{"compound": "the reaction CH3C(O)CHCCH2* → CH3C(O)CHCCH* + H* on Sc/Si-terminated ScSi(010) (axes c < a < b)", "method": "rev-vdW-DF2", "C-H separation at the saddle point for the dissociating bond [Å]": 1.95, "imaginary frequency of the transition state (magnitude, rigid slab) [cm^-1]": 603, "Bader charge on the adsorbate in the transition state (net) [e]": -2.46, "ZPE difference between transition state and initial state [eV]": -0.18}